DFT results

## fluorinated (010)-oriented beta-phase Ga2O3, fluorine areal density 11.6×10¹⁴ cm⁻², reaction Ga(acac)2* + F* + Hacac(g) → Ga(acac)3* + HF(g) at a top Ga atom (originally bonded to 3 F and 2 O), 1.37 nm² surface cell
RPBE//r2SCAN+rVV10 results
remark: not checked against measurements; a state may be metastable; crowded by its periodic images; the surface is metastable, as it has a lower form
reaction energy of the ligand's uptake: 2.01 eV